When AlPd₂LaMg(100) in P4/nmm, no. 129 (t_film = 8.5 Å) is calculated with r2SCAN+rVV10, the surface energy is 1.26 J/m2. We ran rMS-RPBEl on GaSrP(110) in Pnma, no. 62 (t_film = 7.7 Å) (remark: doubtful: it includes the strain energy of another functional's geometry) and found that its surface energy is 0.68 J/m2. When Ga₂In₂As₃Sb(010) in Cm, no. 8 (t_film = 8.4 Å) is calculated with r2SCAN, the surface energy is 0.46 J/m2. When GaNbZr(100) in P4/nmm, no. 129 (t_film = 3.8 Å) is calculated with HSE06 (remark: doubtful: it includes the strain energy of another functional's geometry), the surface energy is 2.16 J/m2. We ran r2SCAN on the (101) surface of Ti3IrRh2 in P4/mmm (8.4 Å film) and found that its surface energy is 2.30 J/m2. When PdCo₅(10-10) in P-3m1, no. 164 (t_film = 6.6 Å) is calculated with r2SCAN, the surface energy is 2.23 J/m2. When NiCs₂Br₅(100) in I4mm, no. 107 (t_film = 18.8 Å) is calculated with vdW-DF-C09 (remark: doubtful: it includes the strain energy of another functional's geometry), the surface energy is 0.26 J/m2. When TaNa₃S₄(100) in I-42m, no. 121 (t_film = 12.3 Å) is calculated with SevenNet-0 (machine-learned potential), the surface energy is 0.32 J/m2. When the (010) surface of Mg5Rh6Sn in Cmmm (13.1 Å film) is calculated with HSE06 (remark: doubtful: it includes the strain energy of another functional's geometry), the surface energy is 1.74 J/m2. When YSiO(11-20) in R-3m, no. 166 (t_film = 3.8 Å) is calculated with MACE-MPA-0 (machine-learned potential), the surface energy is 1.04 J/m2. When the (100) surface of Ga4AlSb5 in I-4 (14.5 Å film) is calculated with HISS (remark: doubtful: it includes the strain energy of another functional's geometry), the surface energy is 0.89 J/m2. We ran MEAM (force field) on Pd₂Mo(001) in Cmcm, no. 63 (t_film = 11.1 Å) and found that its surface energy is 1.75 J/m2. We ran OFR2 on the (110) surface of MnP-type PdSi in Pnma (7.3 Å film) (remark: doubtful: it includes the strain energy of another functional's geometry) and found that its surface energy is 1.47 J/m2. When PdMgF₄(010) in Cmmm, no. 65 (t_film = 10.0 Å) is calculated with HSE06 (remark: doubtful: it includes the strain energy of another functional's geometry), the surface energy is 0.32 J/m2. We ran rev-vdW-DF2 on Ag₃RbTe₂(110) in C2/m, no. 12 (t_film = 4.3 Å) (remark: doubtful: it includes the strain energy of another functional's geometry) and found that its surface energy is 0.39 J/m2. We ran r2SCAN on Al₂In₂PSb₃(010) in Cm, no. 8 (t_film = 10.9 Å) and found that its surface energy is 0.56 J/m2.